Calculated properties

Crystal	Symmetry	Functional	Frequency of the strongest IR mode [cm^-1]	Absolute infrared intensity of the most intense band [km/mol]	Combined IR intensity of all vibrational modes [km/mol]	Largest ω_LO among the polar modes [cm^-1]
monoclinic Cu2Al2TeS3	C2, #5	r2SCAN	426	772	2641	469
tetragonal KSbF6	P42/mcm, #132	r2SCAN	650	330	1263	687
Bi2ScCrO6	P21/c	r2SCAN+U and HSE06	382	1289	12047	640
tetragonal Hf2ZrGeO8	I-42m, #121	r2SCAN	566	3789	11868	795